DFT results

formula  space group  functional  result
tetragonal La<sub>2</sub>PdCu  P4/mmm, No. 123  MACE-MPA-0 (machine-learned potential)  elastic constant C44 13.31 GPa; Poisson's ratio (Hill average) 0.365; longitudinal speed of sound in a polycrystal 3.130 km/s; transverse speed of sound in a polycrystal 1.442 km/s; elastic Debye temperature 166.0 K
Y2ScIn3Se6  C2/m  r2SCAN+SOC  energy of mixing from ScInSe2 and YInSe2 in the R-3m structure 5.316 meV/atom